Calculated properties

Calculations on a surface Co atom (bonded to 9 Co, and to C and O of the adsorbate; level with the adsorbate-free surface's top heavy atom; one of 3 alike) beside the adsorbed product of the step CCTBA → CO* + C11H10Co2O5* (CCTBA dissociates at its Co-C bond) on clean Co(0001) surface (coverage 1.19 per nm²) with PBEsol ΔSCF on r2SCAN+rVV10 geometries (remark: its lab check passed, but had no case like this; the product may have lower forms; about the mean of a spin-split line) yield a core-level Co 2p3/2 binding-energy shift (relative to the substrate's own line) of -0.13 eV.